{"formula": "AsInSe", "sg": "Pnma, orthorhombic", "xc": "r2SCAN with spin–orbit coupling", "remark": "The undoped crystal's own electrons and holes change the coefficient by 10 μV/K or more up to 10¹⁸ per cm³ at 900 K, and the second set's often at heavier doping and lower temperature too. Those values hang on the gap, and on giving electrons and holes the same relaxation time. r2SCAN usually makes a gap too narrow. HSE06 gives these bands a gap of 1.22 eV", "thermoelectric power of the undoped crystal at 600 K with density-of-states scattering [μV K⁻¹]": -772, "thermoelectric power of the undoped crystal at 900 K with density-of-states scattering [μV K⁻¹]": -532}
{"formula": "La5B4N9", "sg": "Pbcm", "xc": "r2SCAN", "rms vibrational amplitude of La in the a direction at 298 K [Å]": 0.071, "√⟨u_b²⟩ of La at 298 K [Å]": 0.072, "rms thermal displacement of La atoms parallel to c at 298 K [Å]": 0.071, "rms vibrational amplitude of B in the a direction at 298 K [Å]": 0.068, "√⟨u_b²⟩ of B at 298 K [Å]": 0.071, "rms thermal displacement of B atoms parallel to c at 298 K [Å]": 0.068}
{"formula": "Ca3O7Sn2", "sg": "Cmc21, orthorhombic", "case": "hole carriers", "xc": "r2SCAN with spin–orbit coupling", "remark": "The holes are so heavy that they may hop rather than move in bands, which the calculation assumes", "Seebeck coefficient at 600 K and a carrier concentration of 1e+18 cm⁻³ [μV K⁻¹]": 856, "Seebeck coefficient at 600 K and a carrier concentration of 1e+19 cm⁻³ [μV K⁻¹]": 657, "Seebeck coefficient at 600 K and a carrier concentration of 1e+20 cm⁻³ [μV K⁻¹]": 459, "Seebeck coefficient at 600 K and a carrier concentration of 1e+21 cm⁻³ [μV K⁻¹]": 262}
{"formula": "low-cristobalite AlPO4", "sg": "C2221", "xc": "r2SCAN", "mean on-site force constant Φ_ii of Al [N/m]": 475, "mean on-site force constant Φ_ii of P [N/m]": 1099, "mean on-site force constant Φ_ii of O [N/m]": 414}